Computed values

| Formula | Space group | Case | Functional | Remark | Result |
|---|---|---|---|---|---|
| gallium zinc oxide (amorphous, 5 Ga per 1 Zn) | - | Ga atom (bonded to 5 O; 3.96 Å from the defect) at an O vacancy holding one H (charge +1; as H on metal; the missing O was bonded to 2 Ga and 1 Zn; nearest metals Ga at 1.9 Å, Ga at 2.0 Å, Ga at 3.2 Å, Ga at 3.3 Å and Zn at 3.5 Å) | LAK on r2SCAN geometries | such values missed their lab check; a learned potential made the glass | ⁷¹Ga quadrupole coupling constant (C_Q) -10.7 MHz |
| an isolated pair of neutral Br and Cs atoms | - | lowest electronic state found, head-on collision, by centre-of-mass energy | scalar-relativistic r2SCAN | not checked against measurements | minimum internuclear distance at a collision energy of 1 eV 2.163 Å; minimum internuclear distance at a collision energy of 3 eV 2.071 Å; minimum internuclear distance at a collision energy of 10 eV 1.865 Å; minimum internuclear distance at a collision energy of 30 eV 1.582 Å; minimum internuclear distance at a collision energy of 100 eV 1.244 Å; minimum internuclear distance at a collision energy of 300 eV 0.949 Å |
| Hf3As2 | Pnma | r2SCAN structure, axes b < c < a | HSE06 + Boltzmann transport with a constant mean free path | the same calculation in r2SCAN missed its lab check | ordinary Hall coefficient for B ∥ a and ω_cτ ≪ 1 at 295 K (R_H < 0 for electrons) -6.82 ×10⁻¹⁰ m³/C; ordinary R_H at 295 K (H ∥ b, low-field limit, negative if electron-like) -25.2 ×10⁻¹⁰ m³/C; ordinary part of the weak-field Hall coefficient at 295 K for H//c (R_H < 0 if electron-like) -1.70 ×10⁻¹⁰ m³/C; orientation-averaged normal Hall coefficient at 295 K (low field, negative for n-type conduction) -11.2 ×10⁻¹⁰ m³/C |
| body-centered cubic molybdenum | - | Ag-vacancy complex, most stable configuration on the diffusion path | DFT (r2SCAN) | the same calculation in PBEsol missed its lab check | trace of the relaxation volume tensor -4.8 Å³ |
| the gas-phase reaction Si(iBu)4 → SiH(iBu)3 + Me2C=CH2 | - | - | r2SCAN-D4//PBE0-D3(BJ) | not checked against measurements | single-step enthalpy barrier at 298 K 313.6 kJ mol⁻¹ |
| amorphous In-Ga-Zn oxide (In:Ga:Zn = 5:1:3) | - | hydroxyl's O at interstitial H (charge +1) | r2SCAN with a full core hole | such values missed their lab check; a learned potential made the glass; some sites aren't minima in HSE06; some sites include a lasting rearrangement of the glass | centroid of the O K-edge X-ray absorption spectrum between 528 and 548 eV, broadened by 1 eV, aligned to the experimental peak of ZnO and averaged over 16 sites 539.30 eV; lowest O K-edge XAS centroid among 16 sites (528–548 eV window, 1 eV broadening, aligned to the experimental peak of ZnO) 538.85 eV; centre of gravity of the oxygen K-edge X-ray absorption from 528 to 548 eV, with 1 eV broadening and the energy scale set by the measured ZnO peak, largest of 16 site values 539.73 eV; 1σ spread of the O K-edge absorption centroid over 16 sites 0.26 eV; site-averaged O K-edge NEXAFS centroid for the 6 atoms with a first coordination shell of 2 In and 1 Zn (528–548 eV window, 1 eV broadening, calibrated to the experimental peak position of ZnO) 539.16 eV; O K-edge XAS centroid (528–548 eV, 1 eV broadening, calibrated to the measured ZnO peak, averaged over the 5 O sites bonded to 3 In) 539.40 eV |
| VN(001)/P4mm-BaTiO3(001)/VN(001) capacitor under short-circuit boundary conditions | - | 17 cation planes thick, ending in BaO, rock-salt VN strained to fit the film, abrupt single-domain model, planes counted from the interface that the polarization points away from | r2SCAN+rVV10 | not checked against measurements | plane-resolved DOS at E = E_F in cation plane no. 7 0.0029 per eV per cation; plane-resolved DOS at E = E_F in cation plane no. 8 0.17 per eV per cation; plane-resolved DOS at E = E_F in cation plane no. 9 0.0018 per eV per cation; plane-resolved DOS at E = E_F in cation plane no. 10 0.11 per eV per cation; plane-resolved DOS at E = E_F in cation plane no. 11 0.0013 per eV per cation; plane-resolved DOS at E = E_F in cation plane no. 12 0.098 per eV per cation |
| dissociation of gas-phase MoClI⁺ into MoI⁺ and Cl | - | - | ωB97M-V//ωB97X-D3(BJ) | not checked against measurements | D(0 K) 3.20 eV |
| cleavage of hydrogen from surface-bound SiHBr3, with SiBr3 and H both staying adsorbed, on tetragonal MoSi2(112) terminated by silicon | - | - | optB88-vdW//rev-vdW-DF2 | not checked against measurements | energy of reaction with all species adsorbed separately -1.29 eV |
| first intermediate in the aqueous cleavage of the Si-Ge bond of SiH2(OH)-GeH3 (a cluster model of SiGe) by F⁻ | - | 3 further explicit waters, etchant at 1 mol/L, associative path; at this point: adduct | ωB97M-V/SMD//B3LYP-D4 | - | WBI of the Si–Ge bond to the leaving group 0.92; intrinsic atomic orbital (IAO) charge on the Si center 0.96 e; IAO charge on the leaving Ge 0.12 e; Wiberg bond order of the new Si–F bond 0.35 |
| C-for-Se substitution in a freestanding 1T-phase SnSe2 monolayer | - | - | rev-vdW-DF2 | depends on the cell's size; the same atoms are lower as another defect; such values missed their lab check | (-/0) CTL above the VBM 1.59 eV; (-/0) CTL below the CBM -0.87 eV; absolute (0/-1) transition level (vacuum level = 0) -4.59 eV |
| Al(111) with its terrace covered by 5.4 Cl per nm² | - | etch step *AlCl2 + *Cl → AlCl3(g) (the Al is an adatom, and takes Cl from the terrace), surface area of 1.10 nm² per cell | r2SCAN+rVV10 | - | Bader charge of the reacting Cl atom at the transition state -0.82 e |
| α-cristobalite SiO2(101) surface with 4.9 Si-H groups per nm² | - | reaction Si-H* + MoCl5 → Si-Cl* + MoHCl4, supercell area 1.63 nm², p_gas = 10 Pa | transition-state theory on HSE06-D3(BJ)//r2SCAN+rVV10 | r2SCAN+rVV10 missed its lab check on sticking probabilities | lg(r_net / s⁻¹) per site, competing pathways excluded, T = 150 °C -3.3; lg(r_net / s⁻¹) per site, competing pathways excluded, T = 250 °C -2.8; lg(r_net / s⁻¹) per site, competing pathways excluded, T = 350 °C -2.5; lg(r_net / s⁻¹) per site, competing pathways excluded, T = 450 °C -2.3 |
| 2H-MoS2 (P63/mmc) containing 2.3×10²¹ cm⁻³ substitutional P_S defects (6.25% of S sites) | - | layered bulk, periodic dopants (q = 0), undoped r2SCAN+rVV10 cell, w/o SOC | LAK on r2SCAN+rVV10 geometries | not checked against measurements | free holes per dopant 1 |
| a-InGaZnO (In:Ga:Zn = 5:1:6) | - | O atom (bonded to 3 In and 1 Ga; to 2 In and 1 Ga without the defect; 2.97 Å from the defect) at an O vacancy holding two H (charge +2; as one H on metal and a hydroxyl; the missing O was bonded to 1 In, 1 Ga and 1 Zn; nearest metals Zn at 1.7 Å, Ga at 2.0 Å, In at 2.8 Å, Zn at 3.3 Å and Zn at 3.3 Å) | DFT (r2SCAN) | not checked against measurements; a learned potential made the glass; without the cell's charged background, about 0.2 eV higher per unit of positive charge; with the core hole its sign may differ | O 1s binding energy shift without final-state effects, relative to the O average in the defect-free film 0.06 eV; O 1s binding energy shift without final-state effects, relative to the same atom in the absence of the defect 0.18 eV |
| the gas-phase reaction BHCl2 → BHCl + Cl | - | - | ωB97M(2)//PBE0-D3(BJ) | not checked against measurements | ΔH_rxn at 298 K 511.5 kJ mol⁻¹ |
| O interstitial near the amorphous SiO2/amorphous InGaZnO4 interface | - | 2.9 Å into the amorphous InGaZnO4 from interface 2, bonded to 2 O + 1 Zn at charge +2, bonded to 1 In + 1 Si + 2 Zn at charge -2 | DFT (r2SCAN) | one site in one model; the glass itself may hold the carrier; its depth differs with its charge; the same calculation in HSE06 missed its lab check | trap energy E_T − E_V for the +1/0 transition, with respect to the a-InGaZnO4 valence band 0.26 eV |
| chlorine substituting for oxygen in amorphous indium gallium oxide with In:Ga = 1:5 | - | at the oxygen position bound to gallium at 1.91, 2.06 and 2.07 Å and to indium at 2.33 Å before defect formation | hybrid DFT (HSE06) | a learned potential made the glass; not checked against measurements; one site in one model; includes a lasting rearrangement of the glass | V_O filling energy per ½Cl2 (charge 0 vacant, +1 occupied, ε_F at the CBM, negative if energy is released) -1.68 eV; V_O filling energy per ½Cl2 (charge +2 vacant, +1 occupied, ε_F at the CBM, negative if energy is released) -2.01 eV |
| wurtzite AlN containing 16.7 at.% lutetium relative to total cations | - | (0001) film, in-plane biaxial strain -1%, a single quasi-random Al40Lu8N48 configuration | r2SCAN+rVV10 | this method missed its lab check | optical dielectric constant normal to the c-axis 4.62; electronic contribution-only relative permittivity ε_∞,33, 3 ∥ c 4.81 |
| InGaZnO4 in the amorphous phase | - | O atom (neighbours Ga at 1.83 Å (which has 4 O), Ga at 1.88 Å (4 O), Zn at 1.97 Å (4 O); 2.42 Å from the defect) at interstitial H (charge 0; as H on metal; nearest metals Zn at 1.7 Å, Zn at 2.7 Å, Zn at 2.8 Å, Ga at 2.9 Å and Zn at 3.0 Å) | DFT (r2SCAN) | a learned potential made the glass; this form is never the stable one in HSE06 | spin-up minus spin-down s-electron count in the atomic PAW sphere 0.008 electrons; p-orbital spin population in the atom's PAW sphere 0.079 electrons |
| gaseous MeOH | - | name: methanol | ωB97M-V//ωB97X-D3(BJ) | - | ΔE_relax (cation, neutral geometry → cation geometry) -0.22 eV |
| pristine m-HfO2(001) | - | ordered monolayer of the alcohol C12H26O (R-OH → RO* + H*, R = dodecyl, H* on a surface anion), molecular coverage 2.53 nm⁻², 2 per periodic cell | BEEF-vdW on rev-vdW-DF2 geometries | not checked against measurements; includes a rearrangement of the surface | ΔE_rxn per molecule (vs uncoated surface + gas, negative if favourable) -2.46 eV |
| iridium (Ir) | Fm-3m | interstitial C, C at the most stable site, with 6 Ir neighbors, diamond reference | r2SCAN+rVV10 on rescaled r2SCAN geometries | the same calculation in r2SCAN missed its lab check on heats of solution | heat of solution without zero-point correction 2.82 eV |
| wurtzite AlN with Mg replacing Al at the 180° domain wall on (21-30) | - | stepped IDB* (a kink each 2½ cells), propagating through movement of those kinks, net defect charge -1, one defect in each 82 Å² of wall | HSE06 on r2SCAN+rVV10 geometries | not checked against measurements; uncorrected for its images' field, which can attract the wall | E_b to the domain wall (positive if attractive) 0.069 eV; defect energy offset between the two domains, magnitude 0.000 eV |